First-principles data

N substituting for O next to a Cu interstitial defect in baddeleyite-type HfO2 (q = +1, S = 1/2, 3-fold coordinated O site with a mean Hf–O distance of 2.08 Å, approximate C1 symmetry) was studied in PBEsol on HSE06 geometries, where its total spin population on the Cu atoms equals 0.46 electrons, its total spin population on the Hf atoms equals 0.02 electrons, its total spin population on the N atoms equals 0.17 electrons and its total spin population on the O atoms equals 0.36 electrons.